Computed values

1. rhombohedral lanthanum ruthenium germanide (LaRuGe2) (R-3m, no. 166): PBEsol lowest optical-branch frequency at the BZ center (negative for an imaginary mode) 125.6 cm⁻¹